DFT results

We ran LAK on r2SCAN geometries on an O atom (bonded to 2 In and 1 Zn; to 2 In and 2 Zn without the defect; 2.94 Å from the defect) at interstitial H (charge -1; as a hydroxyl; nearest metals Zn at 2.5 Å, Zn at 2.5 Å, In at 2.7 Å, In at 2.9 Å and Zn at 3.0 Å) in a-InZnO (In:Zn = 1:2) (remark: such values missed their lab check; a learned potential made the glass; it may ionize in a larger cell; metals trap two of the electrons, and in HSE06 such forms are almost never as stable as charge +1; includes a lasting rearrangement of the glass) and found that its ¹⁷O quadrupolar coupling constant C_Q is 3.28 MHz.
We ran PBE0-D3(BJ)/SMD//B3LYP-D4 with 12 explicit outer waters on the aqueous half-reaction [Sn(HPO4)(OH)3(H2O)2]⁻ + 2 H⁺ + 2 e⁻ ⇌ [Sn(HPO4)(OH)(H2O)]⁻ + 3 H2O (ligand, in any protonation state: phosphate) (remark: the method's mean absolute error on like measurements is 0.19 V) and found that its standard-state reduction potential referenced to SHE is 0.19 V.